Computed values

gas-phase dissociative ionization e⁻ + GaHEt → GaEt + H⁺ + 2 e⁻
functional: r2SCAN-D4//ωB97X-D3(BJ)
remark: not checked against measurements
thermochemical reaction threshold ΔE(0 K): 15.43 eV

gas-phase dissociative electron attachment e⁻ + ZrCpCl2 → ZrCpCl⁻ + Cl
functional: r2SCAN-D4//ωB97X-D3(BJ)
remark: not checked against measurements; a ground state's spin is unsure
thermochemical reaction threshold ΔE(0 K): 4.21 eV

gas-phase electron-impact dissociative ionization e + ReO2F3 → ReOF3⁺ + O + 2e
functional: r2SCAN-D4//ωB97X-D3(BJ)
remark: not checked against measurements
thermochemical reaction threshold ΔE(0 K): 15.61 eV

gas-phase dissociative ionization e⁻ + Hf(CH2SiMe3)Cl3 → Hf(CH2SiMe3)Cl2⁺ (rearranged) + Cl + 2 e⁻
functional: PBE0-D3(BJ)//ωB97X-D3(BJ)
remark: not checked against measurements
thermochemical reaction threshold ΔE(0 K): 11.02 eV

gas-phase dissociative ionization e⁻ + HiPr-fmd → CH3CHNHCHNCH(CH3)2 + CH3⁺ + 2 e⁻, parent molecule: N,N'-diisopropylformamidine
functional: B2GP-PLYP-D3(BJ)//ωB97X-D3(BJ)
remark: this method's mean absolute error is over its lab check's limit
thermochemical reaction threshold ΔE(0 K): 13.16 eV

the gas-phase dissociative ionization e⁻ + MoEtCl → MoCl + C2H5⁺ + 2 e⁻
functional: CCSD(T)//ωB97X-D3(BJ)
remark: not checked against measurements
thermochemical reaction threshold ΔE(0 K): 10.65 eV

gas-phase dissociative electron attachment e⁻ + GaMe(OSiH3) → GaMe + SiH3O⁻
functional: ωB97M-V//ωB97X-D3(BJ)
remark: not checked against measurements
thermochemical reaction threshold ΔE(0 K): -0.11 eV

the gas-phase dissociative electron attachment e⁻ + acac → CH3C(O)CHCO + CH3⁻, parent molecule: the neutral radical of the acetylacetonato ligand
functional: r2SCAN-D4//ωB97X-D3(BJ)
remark: not checked against measurements
thermochemical reaction threshold ΔE(0 K): 1.25 eV

gas-phase dissociative electron attachment e⁻ + ZnEt2(py) → ZnEt(py)⁻ (as loosely held pieces) + C2H5, py: pyridine
functional: r2SCAN-D4//ωB97X-D3(BJ)
remark: not checked against measurements
thermochemical reaction threshold ΔE(0 K): 1.99 eV

the gas-phase dissociative ionization e⁻ + ZnCl(O2CH) → ZnCl + O2CH⁺ (rearranged) + 2 e⁻
functional: PBE0-D3(BJ)//ωB97X-D3(BJ)
remark: not checked against measurements
thermochemical reaction threshold ΔE(0 K): 11.85 eV

gas-phase EI fragmentation pathway SnH2Cl + e⁻ → SnH2 + Cl⁺ + 2e⁻
functional: ωB97M-V//ωB97X-D3(BJ)
remark: not checked against measurements
thermochemical reaction threshold ΔE(0 K): 15.84 eV

gas-phase dissociative ionization e⁻ + SiMeF3 → SiF3⁺ + CH3 + 2 e⁻
functional: CCSD(T)//ωB97X-D3(BJ)
remark: not checked against measurements
thermochemical reaction threshold ΔE(0 K): 13.45 eV

F⁻ production by DEA to gas-phase GeF(NH2) with Ge(NH2) as the neutral fragment
functional: r2SCAN-D4//ωB97X-D3(BJ)
remark: not checked against measurements
thermochemical reaction threshold ΔE(0 K): 2.20 eV

gas-phase dissociative electron attachment e⁻ + GaMe2(CF3) → GaMe2 + CF3⁻
functional: PBE0-D3(BJ)//ωB97X-D3(BJ)
remark: not checked against measurements
thermochemical reaction threshold ΔE(0 K): 1.62 eV

gas-phase ion-pair formation e⁻ + Cu(CNMe) → Cu⁺ + CNMe⁻ (as loosely held pieces) + e⁻, CNMe: methyl isocyanide
functional: r2SCAN-D4//ωB97X-D3(BJ)
remark: not checked against measurements
thermochemical reaction threshold ΔE(0 K): 9.51 eV

gas-phase ion-pair formation e⁻ + SiH2(NMe2) → SiH(NMe2)⁺ + H⁻ + e⁻
functional: PBE0-D3(BJ)//ωB97X-D3(BJ)
remark: not checked against measurements
thermochemical reaction threshold ΔE(0 K): 9.56 eV

gas-phase reaction e + Al(NCO)3 → NCO⁺ + Al(NCO)2 + 2e
functional: PBE0-D3(BJ)//ωB97X-D3(BJ)
remark: not checked against measurements
thermochemical reaction threshold ΔE(0 K): 16.89 eV

gas-phase AgCl⁺ production via e⁻ + AgCl(N2) → AgCl⁺ + N2 + 2e⁻
functional: PBE0-D3(BJ)//ωB97X-D3(BJ)
remark: not checked against measurements
thermochemical reaction threshold ΔE(0 K): 10.43 eV

gas-phase dissociative electron attachment e⁻ + GaCl2(NEt2) → GaCl(NEt2)⁻ + Cl
functional: r2SCAN-D4//ωB97X-D3(BJ)
remark: not checked against measurements
thermochemical reaction threshold ΔE(0 K): 2.03 eV

the gas-phase dissociative ionization e⁻ + Mg(NH2)(OtBu) → Mg(NH2)⁺ + OtBu + 2 e⁻
functional: r2SCAN-D4//ωB97X-D3(BJ)
remark: not checked against measurements
thermochemical reaction threshold ΔE(0 K): 11.11 eV

the gas-phase ion-pair formation e⁻ + AsO2F → AsO2⁺ + F⁻ + e⁻
functional: B2GP-PLYP-D3(BJ)//ωB97X-D3(BJ)
remark: not checked against measurements
thermochemical reaction threshold ΔE(0 K): 11.18 eV

Cl⁻ production by DEA to gas-phase SiCl3(NH2) with SiCl2(NH2) as the neutral fragment
functional: PBE0-D3(BJ)//ωB97X-D3(BJ)
remark: not checked against measurements
thermochemical reaction threshold ΔE(0 K): 1.12 eV

gas-phase ion-pair dissociation e⁻ + TeO2F → TeOF⁺ + O⁻ + e⁻
functional: B2GP-PLYP-D3(BJ)//ωB97X-D3(BJ)
remark: not checked against measurements
thermochemical reaction threshold ΔE(0 K): 10.28 eV

electron-induced ion-pair dissociation of gaseous Si(GeH3)Cl3 into GeH3⁺ and SiCl3⁻
functional: B2GP-PLYP-D3(BJ)//ωB97X-D3(BJ)
remark: not checked against measurements
thermochemical reaction threshold ΔE(0 K): 8.24 eV

gas-phase dissociative electron attachment e⁻ + Ni(OMe)2 → Ni(OMe) + OCH3⁻
functional: r2SCAN-D4//ωB97X-D3(BJ)
remark: not checked against measurements
thermochemical reaction threshold ΔE(0 K): 2.40 eV

gas-phase EI fragmentation pathway SbOF + e⁻ → SbF + O⁺ + 2e⁻
functional: CCSD(T)//ωB97X-D3(BJ)
remark: not checked against measurements
thermochemical reaction threshold ΔE(0 K): 18.28 eV

gas-phase ion-pair formation e⁻ + Ru(PhEt)(cod) → Ru(PhEt)⁻ + cod⁺ + e⁻, PhEt: ethylbenzene, cod: 1,5-cyclooctadiene
functional: B2GP-PLYP-D3(BJ)//ωB97X-D3(BJ)
remark: not checked against measurements
thermochemical reaction threshold ΔE(0 K): 12.29 eV

the gas-phase dissociative electron attachment e⁻ + VCp2 → VCp⁻ + Cp
functional: ωB97M-V//ωB97X-D3(BJ)
remark: not checked against measurements; a ground state's spin is unsure
thermochemical reaction threshold ΔE(0 K): 4.75 eV

gas-phase dissociative ionization e⁻ + BMe3(PH3) → BMe2(PH3) + CH3⁺ + 2 e⁻
functional: PBE0-D3(BJ)//ωB97X-D3(BJ)
remark: not checked against measurements
thermochemical reaction threshold ΔE(0 K): 13.38 eV

Cl⁻ production by DEA to gas-phase AsCl2(SH) with AsCl(SH) as the neutral fragment
functional: r2SCAN-D4//ωB97X-D3(BJ)
remark: not checked against measurements
thermochemical reaction threshold ΔE(0 K): -0.43 eV

the gas-phase dissociative ionization e⁻ + InBr3(PMe3) → InBr3⁺ + PMe3 + 2 e⁻
functional: PBE0-D3(BJ)//ωB97X-D3(BJ)
remark: not checked against measurements
thermochemical reaction threshold ΔE(0 K): 11.56 eV

gas-phase ion-pair formation e⁻ + BH2(OSiMe3) → BH2⁺ + OSiMe3⁻ + e⁻
functional: PBE0-D3(BJ)//ωB97X-D3(BJ)
remark: not checked against measurements
thermochemical reaction threshold ΔE(0 K): 12.05 eV